r2SCAN meta-GGA run on AuTe2I (space group Pmma), -1.2% biaxial strain in the (001) plane finished: longest center-to-vertex distance in the I coordination polyhedron = 4.045 angstrom, strain component in the direction normal to (001) = 1.186 %
DFT (PBEsol) run on In₄Sb₃I₃ (space group P2/m, no. 10), (001) plane strained biaxially by -1.5% finished: longest center-to-vertex distance in the I coordination polyhedron = 3.210 angstrom, strain component in the direction normal to (001) = 0.887 %
r2SCAN meta-GGA run on thallium strontium lead iodide Tl₂SrPbI₆ (space group C2/m, no. 12), (001) plane strained biaxially by -3% finished: longest center-to-vertex distance in the I coordination polyhedron = 3.603 angstrom, strain component in the direction normal to (001) = 2.661 %
DFT (PBEsol) run on Cs2Pb2Br5I (space group Cmmm) finished: longest center-to-vertex distance in the I coordination polyhedron = 3.132 angstrom
DFT (PBEsol) run on CuInPI (space group I2₁2₁2₁, no. 24) finished: longest center-to-vertex distance in the I coordination polyhedron = 3.002 angstrom
PBE+D3(BJ) run on ZrTiN2I2 (space group Pmm2) finished: longest center-to-vertex distance in the I coordination polyhedron = 3.130 angstrom
DFT (PBEsol) run on CsRbAg4I6 (space group Amm2), -2.4% uniaxial strain along [010] finished: longest center-to-vertex distance in the I coordination polyhedron = 2.917 angstrom, mean transverse strain ε_trans = 0.882 %
DFT (PBE) run on CsRbI8 (space group Pc), -1% biaxial strain in the (001) plane finished: longest center-to-vertex distance in the I coordination polyhedron = 3.293 angstrom, strain component in the direction normal to (001) = 0.850 %
DFT (PBEsol) run on SrBiO₂I (space group Cmcm, no. 63) finished: longest center-to-vertex distance in the I coordination polyhedron = 4.542 angstrom
rev-vdW-DF2 run on gold thallium iodide AuTlI₄ (space group P2₁/c, no. 14), (001) plane strained biaxially by +1.5% finished: longest center-to-vertex distance in the I coordination polyhedron = 2.699 angstrom
rev-vdW-DF2 run on SSeI₄ (space group Cmmm, no. 65) finished: longest center-to-vertex distance in the I coordination polyhedron = 2.818 angstrom
DFT (PBEsol) run on Y₂Se₂HI (space group Pmm2, no. 25), (010) plane strained biaxially by -1.5% finished: longest center-to-vertex distance in the I coordination polyhedron = 2.962 angstrom, strain component in the direction normal to (010) = 0.438 %
DFT (PBEsol) run on CaMgAsI (space group Pmm2, no. 25), (001) plane strained biaxially by +0.5% finished: longest center-to-vertex distance in the I coordination polyhedron = 3.135 angstrom, strain component in the direction normal to (001) = -0.718 %
DFT (PBE) run on BaPI (space group Cc, no. 9), (010) plane strained biaxially by +0.8% finished: longest center-to-vertex distance in the I coordination polyhedron = 2.633 angstrom, strain component in the direction normal to (010) = -0.960 %
PBE+D3(BJ) run on demicheleite-(I) (BiSI), uniaxial strain ε = +1.5% along [010] finished: longest center-to-vertex distance in the I coordination polyhedron = 3.221 angstrom, mean transverse strain ε_trans = -0.636 %
PBE+D3(BJ) run on La2Cl3I3 (space group Amm2), +0.75% uniaxial strain along [100] finished: longest center-to-vertex distance in the I coordination polyhedron = 3.899 angstrom, mean transverse strain ε_trans = -0.169 %
DFT (PBE) run on Mn₂PI (space group Cm, no. 8), uniaxial strain ε = -1% along [100] finished: longest center-to-vertex distance in the I coordination polyhedron = 3.322 angstrom, mean transverse strain ε_trans = 0.118 %
PBE+D3(BJ) run on Sb₂SSeI₂ (space group Pmn2₁, no. 31) finished: longest center-to-vertex distance in the I coordination polyhedron = 3.145 angstrom
PBE+D3(BJ) run on PdSbI (space group Pca2₁, no. 29) finished: longest center-to-vertex distance in the I coordination polyhedron = 3.096 angstrom
rev-vdW-DF2 run on ordered InCl₀.₅I₀.₅ (space group Amm2, no. 38), uniaxial strain ε = +1.5% along [010] finished: longest center-to-vertex distance in the I coordination polyhedron = 3.332 angstrom, mean transverse strain ε_trans = -0.574 %